Calculated properties

compound, case, method, remark, lowest principal static dielectric constant, middle principal value of the diagonalised static permittivity tensor, largest principal component of the total (electronic + ionic) static dielectric tensor
"(In, W) co-doped rutile TiO2 with 2 In and 1 W on Ti sites in 8 formula units", "lowest arrangement found, stress-free, space group Imm2, the ideal rutile cell's axes a ≤ b, single domain at 0 K and fixed strain", DFT (LDA), "the same calculation in r2SCAN+rVV10 missed its lab check; the cell is polar, so this may be a frozen ferroelectric's response; undoped rutile TiO2 comes out much too soft", 25.3, 66.9, 176
4-formula-unit SrTiO3 perovskite supercell with 1 Ba substituted for Sr, "(111) film at 0% biaxial strain, space group Pm, pseudocubic axes a ≤ b ≤ c, single domain at 0 K and fixed strain", DFT (LDA), "the same calculation in r2SCAN+rVV10 missed its lab check; a very soft mode makes the permittivity uncertain normal to the film; for one orientation of the dopants; the cell is polar, so this may be a frozen ferroelectric's response; its symmetry isn't settled; omits the quantum motion that keeps real SrTiO3 non-polar", 245, 444, 640
a (110) superlattice of rutile TiO2 and HfO2, "1 and 3 cation planes in turn, stress-free, space group Pm, the ideal rutile cell's axes a ≤ b, single domain at 0 K and fixed strain", DFT (LDA), "the same calculation in r2SCAN+rVV10 missed its lab check; the cell is polar, so this may be a frozen ferroelectric's response; undoped rutile TiO2 comes out much too soft", 28.8, 31.3, 45.1
rock-salt-structured MgO with Mg-site Be substitution (2 in 16 f.u.), "lowest arrangement found, stress-free, space group Cc, pseudocubic axes a ≤ b ≤ c, single domain at 0 K and fixed strain", r2SCAN+rVV10 with PBEsol's Born charges and ε∞, "this method missed its lab check; r2SCAN+rVV10 misses the rise in permittivity seen in real (Be,Mg)O films", 9.22, 9.72, 9.87